compound & symmetry & functional & result & experimental value \\
\hline
Ca$_4$TeSIBr & No. 10 & DFT-r2SCAN & ρ$_{calc}$ 3.767 g/cm3; mean nearest-neighbor separation 2.941 Å; a 7.525 Å; cell length b 4.296 Å; c lattice constant 7.604 Å; conventional unit cell angle β 109.2 degrees & - \\
CdO & Fm-3m & rVV10 & ρ$_{calc}$ 7.805 g/cm3; mean nearest-neighbor separation 2.390 Å; a 4.781 Å; avg. distance from Cd to its 2 NNs 2.391 Å & density = 8.2 g/cm³ (rock-salt), a = 4.69 Å (sodium chloride structure, 298 K) \\
Co3Ag2Sn & C2/m & DFT-PBEsol & ρ$_{calc}$ 9.838 g/cm3; mean nearest-neighbor separation 2.525 Å; a 9.402 Å; cell length b 2.931 Å; c lattice constant 6.752 Å; conventional unit cell angle β 112.0 degrees & - \\
Al$_4$PSb$_3$ & No. 38 & DFT-r2SCAN & ρ$_{calc}$ 3.872 g/cm3; mean nearest-neighbor separation 2.533 Å; a 4.240 Å; cell length b 8.493 Å; c lattice constant 12.01 Å; average distance from the Al site to its 4 nearest neighbors 2.602 Å & - \\